rev-vdW-DF2 run on atomic Ru adsorbed on Ru/Si-terminated CsCl-type RuSi(110) precovered with 4.1 F per nm², 0.97 nm² cell (remark: this method missed its lab check on clean surfaces; the surface itself rearranges) finished: formation energy with solid elemental Ru as reference = 1.63 eV, change in adsorbate binding energy from the clean surface (positive = weakened, negative = strengthened) = -0.23 eV
r2SCAN-D4/SMD//B3LYP-D4 with no outer waters and a literature proton hydration energy run on the aqueous equilibrium [Sc(C2H7O7P2)(H2O)6]²⁺ ⇌ [Sc(C2H6O7P2)(H2O)5]⁺ + H2O + H⁺, ligand, in any protonation state: 1-hydroxyethane-1,1-diphosphonate (remark: the same calculation in ωB97M-V/SMD missed its lab check; the method's mean absolute error on like measurements is 4.0 log units) finished: acidity constant pK_a at 25 °C = -5.4
PBEsol at r2SCAN's lattice run on monoclinic zirconium dioxide, Si on the Zr site paired with Hf on the Zr site (Si_{Zr}–Hf_{Zr}), charge 0, C1 symmetry, local vibrational mode: the highest of 3, mainly a stretch of O-Si (remark: its lab check passed, but had no case like this; the structure may be metastable in r2SCAN) finished: harmonic wavenumber = 874 cm^-1
r2SCAN run on GaAl₇N₈ in Cm, No. 8, interstitial Au (Auᵢ), an ordered alloy finished: Q_Bader(Au), q = +1 = -0.17 e, Q_Bader(Au), q = 0 = -0.72 e, Q_Bader(Au), q = -1 = -0.93 e
RPBE run on NbN (niobium mononitride) in Fm3̄m, No. 225, in tension along [221], other stresses relaxed (remark: not checked against measurements; in r2SCAN the structure is unstable, or nearly so, even before it's strained; the functionals may not fail in the same way; earlier instabilities weren't tested) finished: critical engineering strain ε_c at peak tensile stress = 8.8 %
PBEsol on HSE06 geometries run on HfZrO4 in Pc, C on O's site next to Ga on Hf's site, polar orthorhombic phase, Hf and Zr in alternate (001) planes, charge 0, spin 1/2, on the O site with 2 Hf and 1 Zr at a mean 2.11 Å, about C1 symmetry, nucleus: O with 1 Ga at 1.95 Å and 2 Zr at 2.02 to 2.10 Å, 2.96 Å from the atom with the most spin (remark: this charge is never the stable one) finished: ¹⁷O Fermi contact term = -7.59 MHz, axial component of the ¹⁷O hyperfine tensor, (A∥ − A_iso)/2 = -2.86 MHz, atomic spin population (Voronoi partitioning) = 0.020 electrons
RPBE//rev-vdW-DF2 run on surface reaction Co(CH₂CHCH₂)(CO)₃(a) → Co(CH₂CHCH₂)(CO)₂(a) + CO(a) on Si-terminated CoSi₂(111) with I preadsorbed at 6.1 atoms nm⁻², 1.49 nm² cell (remark: the barrier may be far too high, as the path may not begin at the reactant's lowest pose; the layer rearranges into a higher form than its reference, and a lower one may exist; the search may have missed a lower arrangement of the layer; no saddle was found on the path; it binds differently on the clean surface) finished: highest energy along the proposed pathway minus the clean-surface value, both relative to the gas phase = 0.97 eV
r2SCAN run on amorphous Ga2O3, O atom (bonded to 3 Ga; 3.62 Å from the defect) at interstitial H (charge -1; as a hydroxyl; nearest metals Ga at 2.4 Å, Ga at 2.4 Å, Ga at 2.9 Å, Ga at 3.3 Å and Ga at 3.4 Å) (remark: such values missed their lab check; a learned potential made the glass; metals trap two of the electrons; includes a lasting rearrangement of the glass) finished: C_Q (e²qQ/h) of ¹⁷O = 5.63 MHz, EFG asymmetry parameter η = 0.54
r2SCAN on r2SCAN+rVV10 geometries run on OH-terminated m-HfO₂(1̄11) (terminal OH: 2.3 nm⁻², bridging OH: 2.3 nm⁻²), C atom (in C7H12NOZr; bonded to 3 H and N; one of 2 alike) of the adsorbed product of the step O-Zr(C5H5)(NMe2)2* + H2O → O-Zr(C5H5)(NMe2)(OH)* + HNMe2 (earlier: ZrCp(NMe2)3 binds at O-H and loses NMe2 as HNMe2), coverage 0.76 per nm² (remark: the product may have lower forms) finished: Bader atomic charge q(C) in the electronic ground state = 0.35 e, net Bader charge of the core-ionized carbon atom, core-hole charge included = -0.78 e, adsorbate's uptake of Bader electrons in response to core ionisation (overstates the charge transfer) = 0.15
TASK run on V_O–N complex near the m-HfO₂(001)/a-SiO₂ interface, 0.6 Å into the amorphous SiO2 from interface 1 (remark: one site in one model; the defect moves or rebonds away from this site; includes a wider rearrangement of the stack; its depth differs with its charge; the same calculation in HSE06 missed its lab check) finished: height of the +2/+1 charge-state transition level above the valence band maximum of monoclinic HfO₂ = 1.43 eV
RPBE + transition-state theory with r2SCAN vibrations run on MoSi2 in I4/mmm, 0.2 at.% excess Mo (remark: the same calculation in r2SCAN missed its lab check on diffusion in compounds; may not be converged with the cell's size; a lower path may exist) finished: Arrhenius activation energy of the basal-plane mass-transport diffusion coefficient of Si (not the tracer coefficient) at 300 °C = 1.31 eV, log10 D of Si (D in cm²/s, net transport, not tracer) at 100 °C, perpendicular to the c axis = -20.3, log10 D of Si (D in cm²/s, net transport, not tracer) at 300 °C, perpendicular to the c axis = -14.2, log10 D of Si (D in cm²/s, net transport, not tracer) at 400 °C, perpendicular to the c axis = -12.5
r2SCAN run on W-atom interstitial in amorphous SiCN:H film material with hydrogen concentration of 39 at.%, charge +1, Fermi level at mid-gap, mean over cells' lowest sites (remark: not checked against measurements; the glass is a bond-switching model) finished: solution energy relative to bulk W = 4.54 eV, solution energy relative to a free W atom = -3.38 eV
PBE0-D3(BJ) on r2SCAN+rVV10 geometries run on amorphous SiO2 of low density, reaction Si-O + NH3 → Si-NH2 + H-O of one molecule with one Si-O bond, at the bond with the lowest transition state found (remark: barely checked against measurements; the glass is a bond-switching model; probably about 0.2 eV too low, to judge by coupled cluster on molecules) finished: reaction barrier measured from the molecule's most stable state beside the bond = 1.42 eV
r2SCAN run on CdTe (cadmium telluride) in F4̄3m, No. 216, sodium on the cadmium sublattice at the Cd-core 30° Shockley partial dislocation, Burgers vector 1/6⟨112⟩, line along ⟨110⟩, glide plane (111), core structure: glide set, unreconstructed, one defect per 18.5 Å of line finished: distance between sodium and its closest atom in the bulk, charge -1 = 2.95 Å, Löwdin partial charge of Na in the bulk for the -1 charge state = 0.60 e
HSE06 on r2SCAN geometries run on amorphous In-Ga oxide (In:Ga = 1:2), O atom (bonded to 1 In and 2 Ga; 3.05 Å from the defect) at an O vacancy holding one H (charge +1; as H on metal; the missing O was bonded to 2 In and 1 Ga; nearest metals Ga at 1.9 Å, In at 2.7 Å, Ga at 3.0 Å, Ga at 3.2 Å and In at 3.2 Å) (remark: such values missed their lab check; a learned potential made the glass) finished: C_Q (e²qQ/h) of ¹⁷O = 4.22 MHz
RPBE on rescaled r2SCAN geometries run on CuAl₂ (copper dialuminide) in I4/mcm, No. 140, unsupported 1.12-nm-thick nanosheet with (101) faces, made, 18 atomic layers, both faces Al-terminated and cut 0.34 Å above the next Cu layer, with 4.3 O atoms/nm² adsorbed in an ordered layer on the top face finished: DOS at E_F per conductor atom = 0.359 states/(eV atom)
r2SCAN + one-dimensional multiphonon theory with HSE06 coupling run on 3C-gallium(III) phosphide, Pd on the Ga site (Pd_{Ga}), net spin 1 μB at charge -2 and 0 μB at charge -3 (remark: such values missed their lab check badly, and real capture can be far faster) finished: direct nonradiative multiphonon electron capture cross section at T = 300 K, initial charge state -2 = 1.7e-18 cm²
r2SCAN run on OsAl in Pm3̄m, No. 221, Ir diffusion by exchange with a vacancy, on Al's site, paired with a vacancy of Al (remark: not checked against measurements; an upper bound; activation energies built on it missed their lab check) finished: 3D migration barrier = 4.85 eV, energy of the highest solute–vacancy exchange transition state above the lowest-energy solute–vacancy pair = 2.56 eV
DD-PBE0 run on interstitial Cl in non-crystalline In-Ga oxide of metal ratio In:Ga = 1:5, mean over sites, Fermi level at the conduction band minimum, against ½Cl2 (remark: a learned potential made the glass; not checked against measurements) finished: energy required to form the defect in charge state -1 = -1.43 eV
LDA on r2SCAN+rVV10 geometries run on free-standing fluorite-type CeO₂ (Fm-3m) nanosheet with (111) faces and 5 cation layers, with 5 HF taken up on each face per 51 Å² cell (remark: not checked against measurements) finished: surface energy per unit area (mean of both faces, relative to the crystal and free HF at 0 K) = -1.33 J/m^2, energy relative to bulk fluorite (cubic, Fm-3m) and molecular HF at 0 K = -422.1 meV per cation, adsorption energy per HF relative to the bare film (negative if favorable) = -1.493 eV
transition-state theory on PBEsol with r2SCAN+rVV10's prefactor run on single Al adatom at a B-type step on Al(111) with W in every other edge site (remark: the same calculation in r2SCAN+rVV10 missed its lab check on barriers; the added element's arrangement is assumed; only a scale, as the barrier is under 3 kT) finished: terrace hopping rate per path at 25 °C = 1.5e+12 s⁻¹, terrace hopping rate per path at 100 °C = 1.7e+12 s⁻¹, terrace hopping rate per path at 250 °C = 1.8e+12 s⁻¹, terrace hopping rate per path at 400 °C = 1.9e+12 s⁻¹
r2SCAN on HSE06 geometries run on rutile titania, F on the O site paired with F on the O site (F_{O}–F_{O}), charge +1, spin 1/2, about C1 symmetry, nucleus: Ti with 6 O at 2.01 to 2.04 Å, with the most spin (remark: this charge is never the stable one) finished: atomic spin population (Voronoi partitioning) = 0.483 electrons
r2SCAN run on amorphous Ga-Zn oxide (Ga:Zn = 5:1), Ga atom (bonded to 5 O; 3.60 Å from the defect) at an O vacancy (charge +2; the missing O was bonded to 3 Ga; nearest metals Ga at 2.2 Å, Ga at 2.3 Å, Ga at 2.4 Å, Ga at 2.9 Å and Ga at 3.3 Å) (remark: not checked against measurements; a learned potential made the glass; without the cell's charged background, about 0.2 eV higher per unit of positive charge; with the core hole its sign may differ) finished: initial-state chemical shift of the Ga 1s binding energy from its mean in the defect-free film = 0.11 eV, initial-state contribution to the Ga 1s binding energy shift, referenced to the same atom with no defect present = 0.23 eV
PBEsol on HSE06 geometries run on wurtzite aluminum nitride in P6₃mc, No. 186, Zn on the Al site paired with Y on the Al site (Zn_{Al}–Y_{Al}), charge 0, spin 1/2, about Cs symmetry, nucleus: N with 4 Al at 1.89 to 1.90 Å, 2.99 Å from the atom with the most spin, mean of 2 alike finished: a_iso(¹⁴N) = 1.00 MHz, ¹⁴N anisotropic hyperfine constant b (A∥ = a + 2b) = 1.19 MHz, e²Qq/h (¹⁴N) = -0.13 MHz, atomic spin population (Voronoi partitioning) = 0.022 electrons